* cubic perovskite caesium tin bromide: DFT (PBEsol) (remark: doubtful: the gap is so narrow that the bands may be inverted) hole mass (harmonic mean over directions) 0.027 m_e
* InGaAl2Se6 (Pm), +4.5% shear strain between [001] and [010]: GW (G0W0@PBEsol) theoretical band gap 1.84 eV